Calculated properties

Formula	Space group	Case	Theory	Remark	Result
cubic strontium germanate (SrGeO3)	#221	-	hybrid DFT (HSE06)	or more	least vertical distance from the electrons' band to the next, near its edge, in HSE06 3 eV
rhombohedral Zn3InPTe3	#160	carriers: both	hybrid DFT (HSE06)	-	least vertical distance from the electrons' band to the next, near its edge, in HSE06 1.15 eV; least vertical distance from the electrons' band to the next, near its edge, in HSE06, up to 5 eV 1.15 eV; hole mass in HSE06, in the lightest direction 0.27 mₑ; hole mass in HSE06, in the heaviest direction 2.71 mₑ; density-of-states mass of the holes in HSE06 0.45 mₑ; assured density-of-states mass of the holes in HSE06 0.45 mₑ
orthorhombic magnesium gallate (MgGa2O4)	#74	-	hybrid DFT (HSE06)	or more	least vertical distance from the electrons' band to the next, near its edge, in HSE06 3 eV
double perovskite Tl2NiMnO6	-	carriers: electrons	hybrid DFT (HSE06)	without spin-orbit coupling	least vertical distance from the electrons' band to the next, near its edge, in HSE06 1.07 eV; least vertical distance from the electrons' band to the next, near its edge, in HSE06, up to 5 eV 1.07 eV
orthorhombic Cs2Cd3Te4	#72	carriers: both	hybrid DFT (HSE06)	-	least vertical distance from the electrons' band to the next, near its edge, in HSE06 0.39 eV; least vertical distance from the electrons' band to the next, near its edge, in HSE06, up to 5 eV 0.39 eV
trigonal strontium zinc oxide (SrZnO2)	#156	-	hybrid DFT (HSE06)	or more	least vertical distance from the electrons' band to the next, near its edge, in HSE06 3 eV
tetragonal TlAlSe2	#140	carriers: both	hybrid DFT (HSE06)	-	least vertical distance from the electrons' band to the next, near its edge, in HSE06 2.68 eV; least vertical distance from the electrons' band to the next, near its edge, in HSE06, up to 5 eV 2.68 eV; hole mass in HSE06, in the lightest direction 0.36 mₑ; hole mass in HSE06, in the heaviest direction 2.83 mₑ; density-of-states mass of the holes in HSE06 1.11 mₑ; assured density-of-states mass of the holes in HSE06 1.11 mₑ
cubic lead difluoride	-	-	hybrid DFT (HSE06)	or more	least vertical distance from the electrons' band to the next, near its edge, in HSE06 3 eV
monoclinic ZrSe2S	#11	carriers: both	hybrid DFT (HSE06)	-	least vertical distance from the electrons' band to the next, near its edge, in HSE06 0.15 eV; least vertical distance from the electrons' band to the next, near its edge, in HSE06, up to 5 eV 0.15 eV; hole mass in HSE06, in the lightest direction 0.68 mₑ; hole mass in HSE06, in the heaviest direction 6.72 mₑ; density-of-states mass of the holes in HSE06 3.90 mₑ; assured density-of-states mass of the holes in HSE06 3.90 mₑ
K2HgSiO4	I-4	-	hybrid DFT (HSE06)	-	least vertical distance from the electrons' band to the next, near its edge, in HSE06 3.94 eV